First-principles data

Q: What does harmonic transition-state theory on rev-vdW-DF2 give for the surface reaction CH₃C_ads → CH₃_ads + C_ads at the Al/Sc-terminated (111) surface of Al₃Sc (remark: this method missed its lab check on barriers; an adsorbed atom has sunk below the surface)?
A: The log10 of the reverse reaction rate per site in s⁻¹ at unit coverages and 300 °C is -5.1.